Simulation summary

Compound	Symmetry	Case	Method	Remark	Result
intermetallic Pt2CuZn	No. 139	-	HSE06	doubtful: it includes the strain energy of another functional's geometry	ΔH_f -0.5 eV atom⁻¹
PbB2ZrO6	No. 148	-	HSE06+BSE	-	binding energy E_bind of the lowest momentum-direct exciton 0.825 eV; photon energy of the first optically allowed exciton resonance 4.799 eV; refractive index n at 589 nm with electron-hole interaction 2.088
BeZn3Se4	I-42m	-	GGA-PBEsol	without LO-TO splitting	highest optical phonon frequency at Γ 480 cm⁻¹
In4S4TeSe	Imm2	+3% shear strain between [010] and [001]	HSE06	-	theoretical band gap 2.4 eV
intermetallic ZrHfZn4	No. 216	-	GGA-PBEsol	-	V/N 16 Å^3/atom
beryllium cadmium mercury selenide (Be2CdHgSe4)	No. 82	-	r²SCAN	-	lowest ω_opt(Γ) (< 0 if imaginary) 47.32 cm⁻¹; relative permittivity ε_r (electronic contribution, averaged over directions) 6.999; zero-frequency electronic refractive index (directional average) 2.646
MgSbO2F	P21/m	-1% uniaxial strain along [001]	r²SCAN+rVV10	-	lattice constant a 4.705 angstrom; b-axis lattice constant 3.905 angstrom; c 7.117 angstrom; mass density 5.007 g/cm3; average nearest-neighbour interatomic distance 1.960 angstrom; minimum distance from Mg to its nearest neighbors 1.881 angstrom
intermetallic V2MoMn	No. 216	-	HSE03	-	lowest ω_opt(Γ) (< 0 if imaginary) 246.9 cm⁻¹
Al2SSe2	I41md	-	TASK	-	effective mass of electrons 0.38 m_0
potassium iodide (KI2)	No. 166	-	GGA-PBEsol	-	lowest ω_opt(Γ) (< 0 if imaginary) 17.69 cm⁻¹; relative permittivity ε_r (electronic contribution, averaged over directions) 4.324; zero-frequency electronic refractive index (directional average) 2.079
Cd3Sc3Bi3SeS2	No. 8	-	HSE06	-	V/N 32 Å^3/atom
intermetallic GdIr3Pt2	No. 191	-	PBEsol+U	-	total magnetic moment per atom 1.2 μB/atom